DFT results

[HSE06] RbAg2VS4 (#3): calculated bandgap = 1.61 eV
[r²SCAN+rVV10] PdCl2 (#71): calculated bandgap = 0.66 eV